Simulation summary

| Crystal | Symmetry | Functional | Result |
|---|---|---|---|
| Ca$_2$RhP | R3m | r2SCAN+rVV10 | PDOS(E$_F$) of calcium 3d orbitals per eV per atom of Ca 0.34; PDOS(E$_F$) of rhodium 4d orbitals per eV per atom of Rh 0.65; PDOS(E$_F$) of phosphorus 3p orbitals per eV per atom of P 0.56 |
| Ba$_4$BiTe$_3$ | Pm-3m | r2SCAN+rVV10 | PDOS(E$_F$) of barium 5d orbitals per eV per atom of Ba 0.16; PDOS(E$_F$) of bismuth 6s orbitals per eV per atom of Bi 0.008; PDOS(E$_F$) of bismuth 6p orbitals per eV per atom of Bi 2.08; PDOS(E$_F$) of tellurium 5s orbitals per eV per atom of Te 0.001; PDOS(E$_F$) of tellurium 5p orbitals per eV per atom of Te 0.077 |
| PdSbAs$_2$ | C2/m | r²SCAN | PDOS(E$_F$) of palladium 4d orbitals per eV per atom of Pd 0.24; PDOS(E$_F$) of antimony 5s orbitals per eV per atom of Sb 0.052; PDOS(E$_F$) of antimony 5p orbitals per eV per atom of Sb 0.58; PDOS(E$_F$) of arsenic 4s orbitals per eV per atom of As 0.030; PDOS(E$_F$) of arsenic 4p orbitals per eV per atom of As 0.17 |
| Cr$_3$Rh$_4$Ga | I4/mmm | r²SCAN | PDOS(E$_F$) of chromium 3d orbitals per eV per atom of Cr 1.16; PDOS(E$_F$) of rhodium 4d orbitals per eV per atom of Rh 0.77; PDOS(E$_F$) of gallium 4s orbitals per eV per atom of Ga 0.17; PDOS(E$_F$) of gallium 4p orbitals per eV per atom of Ga 0.28 |
| Sc4RhInGa2 | R-3m | r²SCAN | PDOS(E$_F$) of scandium 3d orbitals per eV per atom of Sc 0.48; PDOS(E$_F$) of rhodium 4d orbitals per eV per atom of Rh 0.62; PDOS(E$_F$) of indium 5s orbitals per eV per atom of In 0.027; PDOS(E$_F$) of indium 5p orbitals per eV per atom of In 0.19; PDOS(E$_F$) of gallium 4s orbitals per eV per atom of Ga 0.045; PDOS(E$_F$) of gallium 4p orbitals per eV per atom of Ga 0.25 |
| MnNi$_2$InN | P4/mmm | r²SCAN | PDOS(E$_F$) of manganese 3d orbitals per eV per atom of Mn 0.71; PDOS(E$_F$) of nickel 3d orbitals per eV per atom of Ni 0.47; PDOS(E$_F$) of indium 5s orbitals per eV per atom of In 0.12; PDOS(E$_F$) of indium 5p orbitals per eV per atom of In 0.20; PDOS(E$_F$) of nitrogen 2p orbitals per eV per atom of N 0.16 |
| ScMgPtZn | F-43m | r²SCAN | PDOS(E$_F$) of scandium 3d orbitals per eV per atom of Sc 0.95; PDOS(E$_F$) of platinum 5d orbitals per eV per atom of Pt 0.19; PDOS(E$_F$) of zinc 3d orbitals per eV per atom of Zn 0.011 |
| Bi$_5$Cu$_2$O$_{12}$ | C2/m | r2SCAN+U | PDOS(E$_F$) of bismuth 6s orbitals per eV per atom of Bi 0.15; PDOS(E$_F$) of bismuth 6p orbitals per eV per atom of Bi 0.026; PDOS(E$_F$) of copper 3d orbitals per eV per atom of Cu 0.11; PDOS(E$_F$) of oxygen 2p orbitals per eV per atom of O 0.24 |
| YMgInAl | Pmmm | r²SCAN | PDOS(E$_F$) of yttrium 4d orbitals per eV per atom of Y 0.55; PDOS(E$_F$) of indium 5s orbitals per eV per atom of In 0.020; PDOS(E$_F$) of indium 5p orbitals per eV per atom of In 0.22; PDOS(E$_F$) of aluminum 3p orbitals per eV per atom of Al 0.21 |
| Ti$_3$Ge | Cmcm | r²SCAN | PDOS(E$_F$) of titanium 3d orbitals per eV per atom of Ti 0.57; PDOS(E$_F$) of germanium 4s orbitals per eV per atom of Ge 0.004; PDOS(E$_F$) of germanium 4p orbitals per eV per atom of Ge 0.072 |
| La$_2$RhZn$_2$ | C2/m | r²SCAN | PDOS(E$_F$) of lanthanum 5d orbitals per eV per atom of La 1.07; PDOS(E$_F$) of lanthanum 4f orbitals per eV per atom of La 0.10; PDOS(E$_F$) of rhodium 4d orbitals per eV per atom of Rh 0.26; PDOS(E$_F$) of zinc 3d orbitals per eV per atom of Zn 0.010 |
| VIr$_3$Ga$_2$ | P4/mmm | r²SCAN | PDOS(E$_F$) of vanadium 3d orbitals per eV per atom of V 1.02; PDOS(E$_F$) of iridium 5d orbitals per eV per atom of Ir 0.28; PDOS(E$_F$) of gallium 4s orbitals per eV per atom of Ga 0.044; PDOS(E$_F$) of gallium 4p orbitals per eV per atom of Ga 0.093 |